DFT results

Task: estimate the r²SCAN+rVV10 result for Sn(100) on NaCl(110) (rock salt structure).
Answer: interlayer distance at the interface 3.14 angstrom

Q: What does r²SCAN+rVV10 give for monolayer SnS on Ti(10-11) (remark: the sheet didn't stay whole)?
A: The equilibrium interlayer distance d_eq is 1.423 angstrom.

Q: What does r²SCAN+rVV10 give for the Sr-terminated cubic perovskite-structured SrVO₃(001)/Ru(0001) interface?
A: The interlayer distance at the interface is 3.22 angstrom.

Q: What does r²SCAN+rVV10 give for monolayer GeSe on Co(10-10) (remark: the sheet didn't stay whole)?
A: The equilibrium interlayer distance d_eq is 1.538 angstrom.